Simulation summary

When interfacial diffusion of Zr at the Cu(111)/Ti(0001) coincidence interface (4:3 coincidence cell, rotation angle 30°, Ti strained by -0.6% and -0.6%) is calculated with GGA-PBEsol (remark: the same calculation in r2SCAN missed its lab check; an idealized interface), the relative stability of substitutional Zr (energy above the lowest-energy Zr state there) is 0.00 eV, the excess energy of the Zr_Cu–V_Cu defect complex over the most favorable Zr state there is 0.34 eV and the energy penalty for Zr as an interstitial or interstitialcy relative to its most stable state there is 0.66 eV.